Task: estimate the LDA on r2SCAN+rVV10 geometries result for Na dopant on the Pb sublattice at the (100)-plane 180° domain wall in tetragonal PbTiO3 (pseudomorphic to SrTiO3, q = -1, defect coordinates (0, 0, 0) referred to the non-polar parent structure, defect coverage of one per 65 Å² of wall, planar wall displacement) (remark: not checked against measurements; may not be converged with the cell's length).
Answer: barrier for the same area of wall without the defect 0.360 eV

Task: estimate the HSE06 on r2SCAN+rVV10 geometries result for Al in place of Hf at the 180° domain wall on (010) in polar orthorhombic (Pca21) Hf0.5Zr0.5O2 (with the tetragonal pattern reversed and the polar layers in register, which is locally Pbca, cations ordered in planes that alternate along c, at +1% biaxial strain across the polar axis, charge -1, defect at (0, 0, 0) of the non-polar parent's cell, one defect per 53 Å² of wall, wall moving with oxygen crossing the cation plane) (remark: not checked against measurements).
Answer: barrier for the same area of wall without the defect 0.897 eV

Q: What does r2SCAN on r2SCAN+rVV10 geometries give for Nb-doped 180° (010) domain wall (Nb on the Hf site) in the polar orthorhombic Pca2_1 phase of HfO2 (tetragonal mode in phase across the wall, in-register polar layers, +1 charge state, defect position (0, 0, 0) in nonpolar parent cell units, one defect every 53 Å² of wall, non-crossing wall motion (O within its cation tetrahedron)) (remark: not checked against measurements)?
A: The barrier for the same area of wall without the defect is 0.282 eV.

Task: estimate the PBEsol on r2SCAN+rVV10 geometries result for substitutional La on the Hf site with a paired O vacancy at the 180° domain boundary on the (100) plane in polar Pca2₁ Hf0.5Zr0.5O2 (tetragonal pattern preserved, polar layers aligned, layered cation ordering along c, charge state +1, defect at (0, 0, 0) and (0.25, -0.25, 0.25) in the nonpolar parent cell, 3-fold coordinated O site, one defect per 51 Å² of wall area, wall motion with O remaining inside its cation tetrahedron) (remark: not checked against measurements; depends on the cell's width).
Answer: barrier for the same area of wall without the defect 0.294 eV